Calculated properties

compound  symmetry  system  theory  E_vac − EF [eV]
spinel Co₂NiS₄(1 0 0)  -  outermost layer a half-occupied layer of Ni, subsurface 2 S  r²SCAN  5.3
Au₅Sr(0001)  P6/mmm, #191  outermost layer SrAu₂, subsurface 3 Au  r²SCAN  4.1
FeWB(2 1 0)  Pnma, #62  outermost layer B, subsurface W  r²SCAN  4.9
Sc5NiPd4  P4/mmm  (001) surface, ending in Pd over Sc, Pd, Sc, Pd, Sc and Ni  r²SCAN  4.5
GdCd2  P6/mmm  (0001) surface, ending in Gd over 2 Cd  r²SCAN  2.5
Ru₂Mg₃Y₄(1 0 0)  P2/m, #10  outermost layer Y, subsurface Mg  r²SCAN  2.6
PbPdCa(112̄1)  P6̄2m, #189  outermost layer Pd, subsurface Pb  r²SCAN  3.9
Bi₂Pt₄Ti₃Sb₂(1 0 1)  I4̄2m, #121  outermost layer a half-occupied layer of Bi, subsurface Pt  r²SCAN  4.3
Ba12Ga3O4  Im-3  (100) surface, ending in Ba4Ga2 (out of Ba4Ga3) over 2 Ba  r2SCAN+rVV10  2.3
MnFe3Si4  R3  (01-12) surface, ending in half a plane of Si over FeSi  r²SCAN  4.6
RuCa₃O₆(101̄1)  R3̄, #148  outermost layer CaO₂, subsurface Ru  r²SCAN  3.8
AlYC(0 2 1)  Cmcm, #63  outermost layer Y, subsurface AlC  r2SCAN+rVV10  3.0